Computed values

r2SCAN meta-GGA run on Cu2HgSiSe4 in I-42m finished: bulk modulus B0 = 67 GPa
r2SCAN meta-GGA run on Be₁₁Zn₂S₁₂ in C2/c finished: magnetic moment = 0.00 μB/atom
r2SCAN meta-GGA run on Be₁₅SrO₁₆ in P3 finished: computed direct band gap = 4.93 eV
r²SCAN+rVV10 with independent particles and HSE06's gap, where absorption reaches 1 per μm run on MgP₈Te in P2₁/m finished: photon energy at which the absorption coefficient reaches 1 μm⁻¹ = 0.89 eV
r2SCAN meta-GGA run on Ca2B5C7 in Pmm2 finished: magnetic moment = 0.00 μB/atom
r²SCAN+rVV10 run on In₂BeGeN₄ in I4̄ finished: ρ_calc = 6.39 g/cc, energy relative to the most stable decomposition products = 71 meV per atom, crystal binding energy relative to isolated atoms = 4.47 eV atom⁻¹
r2SCAN meta-GGA run on ordered Hf₀.₅Zr₀.₅(101̄3) surface in P6̄m2 finished: specific surface energy = 1.98 J/m²
r2SCAN meta-GGA run on CuAlSiO4 in R3, element: O, hole: whole finished: energy of the first peak relative to the first inflection point = 4.0 eV
r2SCAN meta-GGA run on 6H-GaP(112̄0) surface finished: ionization potential (IP) = 5.62 eV; vs experimental value: GaP (F-43m): ionisation energy 5.86 eV
r2SCAN meta-GGA run on W2Al in I4/mmm finished: ρ_calc = 14.05 g/cc, crystal binding energy relative to isolated atoms = 6.49 eV atom⁻¹, density of states at the Fermi level = 0.741 per eV per atom
r²SCAN+U run on W₂V₂BiSmO₁₂ in P2₁ finished: formation energy from the elements = -2.49 eV atom⁻¹
Boltzmann equation in PET-MAD, on a structure that the potential relaxed and DFT didn't run on PtSiS in Pmn2₁, temperature: 300 finished: proportion of lattice thermal conductivity due to interband phonon tunnelling at room temperature (Boltzmann transport, machine-learned interatomic potential) = 0.09 %, 4ph share of the total scattering rate of heat-carrying phonons at room temperature (phonon BTE with an ML potential) = 3.4 %, cutoff MFP giving half of the total lattice thermal conductivity at room temperature by the BTE with a machine-learned force field = 188.4 nm, MLIP lattice thermal conductivity in the a direction at room temperature from the phonon BTE = 36.74 W m⁻¹ K⁻¹, MLIP-BTE κl ∥ b at room temperature = 20.57 W m⁻¹ K⁻¹, phonon thermal conductivity along the c axis at room temperature from the BTE with an ML potential = 34.82 W m⁻¹ K⁻¹
r2SCAN meta-GGA run on SnGaAgSiP₄ in Pc finished: magnetic moment = 0.00 μB/atom
r2SCAN meta-GGA run on Pd6ZnBi in P4/mmm, (113) surface finished: work function φ = 4.61 eV
harmonic phonons (r²SCAN+U, with PBEsol+U's Born charges) run on V₃NiLi₁₁O₁₀F₅ in C2 finished: minimum Γ-point optical phonon frequency using r2SCAN with a Hubbard U correction (imaginary modes negative) = 137 1/cm, highest Γ-point phonon frequency without LO-TO splitting (r2SCAN+U) = 688 1/cm, minimum phonon frequency over cell-doubling q-points calculated with r2SCAN+U (negative values indicate imaginary modes) = 70 1/cm, largest imaginary phonon frequency (r2SCAN+U, reported as negative, 0 if none) = 0 1/cm, maximum phonon frequency ω_max calculated with r²SCAN+U = 770 1/cm, r²SCAN+U mean phonon frequency ⟨ω⟩ = 365 1/cm
GGA-PBEsol run on Sn₄As₃Se(101) surface in I4/mmm finished: work function φ = 4.45 eV